Simulation summary

When the (101̄0) surface plane of NbMn in R3̄m (6.0 Å film) is calculated with PBE (remark: doubtful), the ⟨dNN⟩ is 2.434 angstrom, the vertical distance between the film's topmost and bottommost nuclei is 5.048 angstrom and the shortest interatomic contact is 2.346 angstrom. When the (112̄0) surface plane of Mg₂HgZnTe₄ in R3m (9.1 Å film) is calculated with PBE, the ⟨dNN⟩ is 2.730 angstrom, the vertical distance between the film's topmost and bottommost nuclei is 7.717 angstrom and the shortest interatomic contact is 2.616 angstrom. We ran PBE on the (112̄0) surface plane of PdNi in R3̄m (5.4 Å film) and found that its ⟨dNN⟩ is 2.494 angstrom, its vertical distance between the film's topmost and bottommost nuclei is 4.138 angstrom and its shortest interatomic contact is 2.439 angstrom. When the (100) surface of Ni2Si in Pnma (7.4 Å film) is calculated with PBEsol, the ⟨dNN⟩ is 2.287 angstrom, the vertical distance between the film's topmost and bottommost nuclei is 6.517 angstrom and the shortest interatomic contact is 2.246 angstrom. When the (0 0 1) surface plane of anatase-type ZrO₂ in I4₁/amd (16.2 Å film) is calculated with PBE, the ⟨dNN⟩ is 2.078 angstrom, the vertical distance between the film's topmost and bottommost nuclei is 14.42 angstrom and the shortest interatomic contact is 2.072 angstrom. We ran PBEsol on the (0001) surface plane of 4H-Cu (18.7 Å film) and found that its ⟨dNN⟩ is 2.514 angstrom, its vertical distance between the film's topmost and bottommost nuclei is 16.45 angstrom and its shortest interatomic contact is 2.509 angstrom. When the (1 0 0) surface plane of Ru₂GeSi in P2₁ (4.8 Å film) is calculated with PBE, the ⟨dNN⟩ is 2.435 angstrom, the vertical distance between the film's topmost and bottommost nuclei is 3.382 angstrom and the shortest interatomic contact is 2.376 angstrom. We ran PBEsol on the (0 0 1) surface plane of HfVSe₄ in P2₁/c (11.9 Å film) and found that its ⟨dNN⟩ is 2.428 angstrom, its vertical distance between the film's topmost and bottommost nuclei is 10.41 angstrom and its shortest interatomic contact is 2.292 angstrom. When the (101̄0) surface plane of Cr₂C in P3̄m1 (7.3 Å film) is calculated with PBEsol (remark: doubtful), the ⟨dNN⟩ is 1.917 angstrom, the vertical distance between the film's topmost and bottommost nuclei is 5.746 angstrom and the shortest interatomic contact is 1.884 angstrom. We ran PBE on the (101̄1) surface plane of Ni₃S₂ in R32 (8.1 Å film) and found that its ⟨dNN⟩ is 2.223 angstrom, its vertical distance between the film's topmost and bottommost nuclei is 6.161 angstrom and its shortest interatomic contact is 2.199 angstrom. When the (1 1 0) surface plane of CsCl-type LuAu (15.0 Å film) is calculated with PBE, the ⟨dNN⟩ is 3.003 angstrom, the vertical distance between the film's topmost and bottommost nuclei is 12.47 angstrom and the shortest interatomic contact is 2.946 angstrom. When the (112̄0) surface plane of LiBiO₃ in R3̄c (8.2 Å film) is calculated with PBE, the ⟨dNN⟩ is 1.975 angstrom, the vertical distance between the film's topmost and bottommost nuclei is 7.519 angstrom and the shortest interatomic contact is 1.856 angstrom. When the (1 0 1) surface plane of VSb₂ in I4/mcm (8.4 Å film) is calculated with PBEsol, the ⟨dNN⟩ is 2.610 angstrom, the vertical distance between the film's topmost and bottommost nuclei is 7.101 angstrom and the shortest interatomic contact is 2.438 angstrom. We ran PBEsol on the (1 0 0) surface plane of NiAl₂ in C2/m (12.6 Å film) and found that its ⟨dNN⟩ is 2.489 angstrom, its vertical distance between the film's topmost and bottommost nuclei is 11.01 angstrom and its shortest interatomic contact is 2.447 angstrom. When the (1 0 0) surface plane of Pb₅S₃Se₂ in Imm2 (8.6 Å film) is calculated with PBE, the ⟨dNN⟩ is 2.784 angstrom, the vertical distance between the film's topmost and bottommost nuclei is 6.492 angstrom and the shortest interatomic contact is 2.756 angstrom. We ran PBEsol on the (101̄0) surface plane of CdMgO₂ in R3̄m (3.6 Å film) and found that its ⟨dNN⟩ is 2.086 angstrom, its vertical distance between the film's topmost and bottommost nuclei is 2.328 angstrom and its shortest interatomic contact is 1.971 angstrom. We ran PBEsol on the (010) surface of FeNi3B4 in Amm2 (7.1 Å film) and found that its ⟨dNN⟩ is 1.905 angstrom, its vertical distance between the film's topmost and bottommost nuclei is 6.619 angstrom and its shortest interatomic contact is 1.673 angstrom. We ran PBE on the (0 1 0) surface plane of AgCuS₂ in P2₁/c (7.0 Å film) and found that its ⟨dNN⟩ is 2.279 angstrom, its vertical distance between the film's topmost and bottommost nuclei is 4.532 angstrom and its shortest interatomic contact is 2.215 angstrom. We ran PBE+D3(BJ) on a sheet of Ga2SeS in P-3m1 (2 layers) and found that its ⟨dNN⟩ is 2.419 angstrom, its out-of-plane distance between the outermost atoms is 12.56 angstrom and its average spacing between adjacent layers is 7.729 angstrom. When a two-dimensional crystal of TaTe₂ in R3̄m (3 layers) is calculated with PBE+D3(BJ), the ⟨dNN⟩ is 2.789 angstrom, the out-of-plane distance between the outermost atoms is 17.40 angstrom and the average spacing between adjacent layers is 6.848 angstrom. When the (110) surface of Ti2GaAl in Pmmm (9.3 Å film) is calculated with PBE, the ⟨dNN⟩ is 2.778 angstrom, the vertical distance between the film's topmost and bottommost nuclei is 7.174 angstrom and the shortest interatomic contact is 2.759 angstrom. When the (1 0 0) surface plane of Ag₂PAs₂Br in Pmn2₁ (7.4 Å film) is calculated with PBE (remark: doubtful: the cells may differ in a second way, such as a distortion that only some of them made, so their differences needn't come from the stated change), the ⟨dNN⟩ is 2.462 angstrom, the vertical distance between the film's topmost and bottommost nuclei is 6.679 angstrom and the shortest interatomic contact is 2.275 angstrom. We ran rev-vdW-DF2 on a two-dimensional crystal of GeBiSbTe₄ in R3m (2 layers) and found that its ⟨dNN⟩ is 3.005 angstrom, its out-of-plane distance between the outermost atoms is 25.15 angstrom and its average spacing between adjacent layers is 13.98 angstrom. When the (1 1 0) surface plane of CuAl₇ in Pmmm (4.6 Å film) is calculated with PBEsol, the ⟨dNN⟩ is 2.721 angstrom, the vertical distance between the film's topmost and bottommost nuclei is 2.446 angstrom and the shortest interatomic contact is 2.590 angstrom.